Computed values

formula & symmetry & method & shear modulus [GPa] & Young's modulus [GPa] \\
\hline
rhombohedral TlInP$_2$ & R3m & r2SCAN & 31 & 79 \\
monoclinic Ni$_2$Pt & C2/c & r2SCAN & 84 & 225 \\
trigonal CsZr$_{27}$Bi$_{18}$N$_{18}$ & P3m1 & r2SCAN & 16 & 42 \\
monoclinic KCuHfS$_3$ & P2$_1$/m & r2SCAN & 26 & 64 \\
cubic SnMoO$_4$ & P2$_1$3 & r²SCAN+U+rVV10 & 22 & 53 \\
orthorhombic PdPtB & P2$_1$2$_1$2$_1$ & r2SCAN & 52 & 143 \\
triclinic K$_2$Zn$_{21}$Se$_{22}$ & P1 & r²SCAN+rVV10 & 28 & 71 \\
orthorhombic TiGe$_2$O$_6$ & Pnnm & r2SCAN & 138 & 349 \\